tetragonal CuPt2Si (space group P4/mmm, No. 123) by HSE -> average DOS within approximately ±0.2 eV of the Fermi level 0.269 states/eV per atom, average Fermi velocity 7.443 10⁵ m/s
rhombohedral PdBaGe2 (space group R-3m, No. 166) by GGA-PBEsol -> average DOS within approximately ±0.2 eV of the Fermi level 0.358 states/eV per atom, average Fermi velocity 5.685 10⁵ m/s, Hill-averaged shear modulus G_H 25.40 GPa, Young's modulus (Voigt–Reuss–Hill average) 67.83 GPa, C11 125.0 GPa, C12 66.31 GPa
rhombohedral InPd2Sr (space group R-3m, No. 166) by r²SCAN -> average DOS within approximately ±0.2 eV of the Fermi level 0.470 states/eV per atom, average Fermi velocity 7.106 10⁵ m/s, isotropically averaged Drude plasma energy 6.117 eV, intraband plasma frequency ω_p (E ∥ ab) 6.945 eV, intraband plasma energy for polarisation parallel to the c axis 3.974 eV, directionally averaged resistivity–mean free path product 11.81 10⁻¹⁶ Ω m²
trigonal Al2TaTi3C2 (space group P3m1, No. 156), using the Ti3TaIn2C2 cell parameters by OFR2 -> average DOS within approximately ±0.2 eV of the Fermi level 0.382 states/eV per atom